Simulation summary

Within BEEF-vdW, V_In^{0} (site 1 of 2) in triclinic Ga3In2P4Sb in P1 (supercell size: 30 atoms) (remark: doubtful) is found to have a total spin magnetic moment of the cell of 1.001 μB. Within PBEsol, Re_Ta in M-type TaGdO4 in C2/c (Re doping level: 12.5%) is found to have a total spin magnetic moment of the cell of 58 μB and a maximum site-projected spin moment of 6.881 μB. Within PBEsol, As substituting for O (site 1 of 3) in Mg3V2O8 in Cmce (1 in 16) is found to have a total spin magnetic moment of the cell of 1 μB and a maximum site-projected spin moment of 0.305 μB. Ru_Sb (site 2 of 2) in rhombohedral GeSb2Te4 in R3m (1/8 substitution) was studied in rVV10 (remark: doubtful), where its total spin magnetic moment of the cell equals 0.285 μB and its maximum site-projected spin moment equals 0.102 μB. V_Sr^{0} (site 2 of 2) in trigonal SnTi2Sr3O9 in P-3m1 (supercell size: 30 atoms) was studied in TASK, where its total spin magnetic moment of the cell equals 2 μB and its maximum site-projected spin moment equals 0.201 μB. Within GAM, a neutral F interstitial in CsHPtF6 in C2 (36-atom cell) is found to have a total spin magnetic moment of the cell of 1 μB and a maximum site-projected spin moment of 0.261 μB. V_O^{0} (next to 4 Mg and 2 V) in monoclinic VMg3O4 in P2/c (supercell size: 32 atoms) was studied in BEEF-vdW, where its total spin magnetic moment of the cell equals 0.000 μB and its maximum site-projected spin moment equals 2.457 μB. Within PBEsol, La_Sr in monoclinic SrHOI in C2/m (1/8 substitution) (remark: doubtful: the moment doesn't fit the electron count, so bands are partly filled on this k-mesh) is found to have a total spin magnetic moment of the cell of 0.889 μB and a maximum site-projected spin moment of 0.212 μB.